First-principles data

monoclinic C4H10Cl2N10Zn (space group No. 15) by r2SCAN+rVV10 => effective hole mass along a direction tilted 17° from the c axis 14 m_0, hole effective mass along b 25 m_0, hole effective mass mh* at 17° from the (100) normal 36 m_0
CaYCuZn (space group P4mm) by r2SCAN => average Bader charge of Ca 1.29 e, average Bader charge of Y 1.48 e, average Bader charge of Cu -1.47 e, average Bader charge of Zn -1.30 e
trigonal Mg2RaAs2 (space group No. 164) by HSE06 => computed E_gap 1.70 eV
AgZnGaTe3 (space group Cm) by r2SCAN => r2SCAN band gap without spin-orbit coupling 0.53 eV
YPtSi (space group I41md) by r2SCAN => electronic density of states N(EF) with SO coupling 0.53 per eV per atom, cohesive energy Ec including the spin-orbit interaction 5.90 eV/atom
rhombohedral Ni2Fe3SbP6O24 (space group No. 146) by r2SCAN+U => Ni spin moment magnitude (with SOC) 1.76 Bohr magnetons, Fe spin moment magnitude (with SOC) 4.02 Bohr magnetons, total ms (with SOC) 1.00 μB per formula unit
Ag6GaAl5 (space group C2/m) by r2SCAN => per-atom electron population of the occupied Al(3p) states 2.4, band center ε_3p − EF of occupied Al states -4.06 eV
Ni2Cu3Au4 (space group C2/m) by r2SCAN => computed electronic band gap Eg with SOC included 0.00 eV
trigonal PuMnCsF6 (space group No. 149) by HSE06 => max abs(m) in Pu atomic spheres 4.38 Bohr magnetons, max abs(m) in Mn atomic spheres 4.28 Bohr magnetons
triclinic C9H14O3 (space group No. 2) by r2SCAN+rVV10 => ratio of bulk to shear moduli (K/G) 2.45, longitudinal sound velocity 3.97 km s⁻¹, transverse sound velocity 2.04 km s⁻¹, Debye-averaged speed of sound 2.29 km s⁻¹, T_Debye 333 K, minimal lattice thermal conductivity (k_min) 1.1 W/m·K
ScMg2Au3 (space group P4/mmm) by r2SCAN (remark: metallic, and in good metals electrons carry most of the heat) => ratio of bulk to shear moduli (K/G) 2.56, longitudinal sound velocity 3.72 km s⁻¹, transverse sound velocity 1.88 km s⁻¹, Debye-averaged speed of sound 2.11 km s⁻¹, T_Debye 239 K, minimal lattice thermal conductivity (k_min) 0.60 W/m·K
orthorhombic Ga5Pt3Sr2 (space group No. 72) by r2SCAN => electronic density of states N(EF) with SO coupling 0.35 per eV per atom
orthorhombic Ru6HfCaB4 (space group No. 47) by r2SCAN => average Bader charge of Ca 1.35 e, average Bader charge of Hf 1.72 e, average Bader charge of Ru -0.33 e, average Bader charge of B -0.27 e
TaNi2Pt (space group I-4m2) by r2SCAN => dNN(Ni–Pt) 2.62 angstrom, dNN(Ta–Ni) 2.62 angstrom
tetragonal PdNb2 (space group No. 129) by r2SCAN => spectral width of the hyperbolic regime 0.00 eV, avg. Im ε_inter for λ from 800 to 2500 nm 46
cubic NbYbRa2O6 (space group No. 225) by r2SCAN => computed E_gap 0.82 eV